[G₀W₀@r2SCAN (with r2SCAN's spin-orbit coupling added)] MgZrO3 [R-3]: theoretical smallest direct gap from G0W0 with spin-orbit coupling = 7.04 eV, theoretical minimum direct gap minus fundamental gap from G0W0 with spin-orbit coupling = 0.02 eV
[G₀W₀@r2SCAN] ScAlCO [P63mc]: theoretical smallest direct gap from G0W0 with spin-orbit coupling = 3.76 eV, theoretical minimum direct gap minus fundamental gap from G0W0 with spin-orbit coupling = 1.18 eV